Computed values

FeCoGa (P63/mmc); LDA; net magnetic moment μ: 1.05 μB per atom
orthorhombic Pd4NiAuSn2 (Pmmm, No. 47), using the Pd4NiCuSn2 cell parameters; MS1; DOS near E_F (about ±0.2 eV): 0.382 states/eV per atom